First-principles data

HSE06 predicts that Al-site Zr next to Al-site La (Zr_Al–La_Al) in alpha-Al2O3 (charge -1, spin 1, about C1 symmetry, nucleus: Al with 6 O at 1.85 to 2.01 Å, 3.47 Å from the atom with the most spin) (remark: the isotropic part lacks core polarization) has a principal ²⁷Al hyperfine value (smallest in size) of 7.78 MHz, a principal ²⁷Al hyperfine value (middle in size) of 7.89 MHz and a principal ²⁷Al hyperfine value (largest in size) of 9.73 MHz.